r2SCAN meta-GGA gives O on C's site next to P on C's site in 4H-SiC in P63mc (4H polytype, charge +1, on the C site with 4 Si at 1.89 Å) (remark: such values missed their lab check; the frozen core may make Si's shifts 10 to 20% too large) an initial-state Si 2p binding-energy shift from the perfect crystal (one atom 4.2 Å from the defect's centre) of 0.30 eV.

r2SCAN meta-GGA gives a complex of a Si-on-N antisite and a N monovacancy in beta-silicon nitride (charge state +2, N site with 3 Si neighbours at 1.73–1.74 Å and N site with 3 Si neighbours at 1.73 Å) (remark: such values missed their lab check; the frozen core may make Si's shifts 10 to 20% too large) an initial-state Si 2p binding-energy shift from the perfect crystal (one atom 1.3 Å from the defect's centre) of -1.47 eV, an initial-state Si 2p binding-energy shift from the perfect crystal (one atom 1.4 Å from the defect's centre) of 0.55 eV, an initial-state Si 2p binding-energy shift from the perfect crystal (one atom 1.9 Å from the defect's centre) of 1.37 eV, an initial-state Si 2p binding-energy shift from the perfect crystal (one atom 2.8 Å from the defect's centre) of 0.18 eV, an initial-state Si 2p binding-energy shift from the perfect crystal (one atom 3.0 Å from the defect's centre) of 1.31 eV and an initial-state Si 2p binding-energy shift from the perfect crystal (one atom 3.3 Å from the defect's centre) of 0.20 eV.

r2SCAN meta-GGA gives a complex of In on a lattice site and In on a lattice site in diamond cubic silicon in Fd-3m (charge state 0) (remark: such values missed their lab check; one k-point can split like atoms by about 0.3 eV; the frozen core may make Si's shifts 10 to 20% too large) an initial-state Si 2p binding-energy shift from the perfect crystal (mean over 4 atoms 3.1 Å from the defect's centre) of -0.23 eV, an initial-state Si 2p binding-energy shift from the perfect crystal (mean over 2 atoms 3.2 Å from the defect's centre) of -0.27 eV, an initial-state Si 2p binding-energy shift from the perfect crystal (mean over 2 atoms 4.1 Å from the defect's centre) of -0.05 eV and an initial-state Si 2p binding-energy shift from the perfect crystal (mean over 6 atoms 4.9 Å from the defect's centre) of 0.10 eV.

r2SCAN meta-GGA gives a complex of Si-site Mg and O-site S in alpha-quartz silica (charge state +2) (remark: such values missed their lab check) an initial-state Si 2p binding-energy shift from the perfect crystal (one atom 4.6 Å from the defect's centre) of 2.15 eV.